Computed values

monoclinic K2SrZrTe4 (P2/m); r2SCAN+rVV10 shifted to the HSE06 gap; computed excess of the optical onset over the energy gap 0.12 eV; direct absorption onset at α = 10 μm⁻¹ 2.12 eV; direct absorption coefficient at 589 nm 8.3 per μm; ideal solar cell efficiency for a 0.5 μm thick absorber with direct absorption only 23.1 %